DFT results

DFT-PBEsol run on KCaI2Br (space group Cmcm) finished: mean electronic relative permittivity = 3.554, long-wavelength refractive index (mean over directions) = 1.885
DFT-PBEsol run on tetragonal WIr2Cu (space group I4/mmm) finished: elastic constant C13 = 272.5 GPa, elastic constant C33 = 475.1 GPa, elastic constant C44 = 165.4 GPa, Poisson's ratio (Hill average) = 0.318, longitudinal speed of sound in a polycrystal = 5.165 km/s, transverse speed of sound in a polycrystal = 2.671 km/s
DFT-HSE06 run on hexagonal HfSe (space group P63/mmc), cell parameters taken from TiSe finished: lowest optical phonon at the zone centre (negative if imaginary) = 160.1 cm⁻¹
OFR2 run on monoclinic Y6Sb3TeSe2 (space group C2/m) finished: density of states within about 0.4 eV of the Fermi level = 0.386 states/eV per atom, energy of mixing from Y2SbTe and Y2SbSe in the P4/mmm structure = -1.115 meV/atom
r2SCAN+SOC run on tetragonal In2GaAs3 (space group I-4m2) (remark: doubtful: the gap is so narrow that the bands may be crossed or inverted) finished: computed smallest direct gap = 0.093 eV
HISS run on orthorhombic ordered Al0.75Ga0.25P0.5As0.25Sb0.25 (space group Pmm2) finished: shear modulus (Hill average) = 48.54 GPa, Young's modulus (Hill average) = 121.3 GPa, highest zone-centre vibration of the computed cell = 420.6 cm⁻¹, energy of mixing from Ga4P2AsSb and Al4P2AsSb in the Pmm2 structure = 11.63 meV/atom, Poisson's ratio (Hill average) = 0.250, Vickers hardness (empirical estimate) = 7.329 GPa
DFT-PBEsol run on orthorhombic ordered Ga0.2Al0.8N (space group Imm2) finished: formation energy = -1.32 eV/atom
DFT-PBEsol run on cubic ScPdNi4 (space group F-43m), +3% strain applied along the [110] axis finished: lowest optical phonon at the zone centre (negative if imaginary) = 113.3 cm⁻¹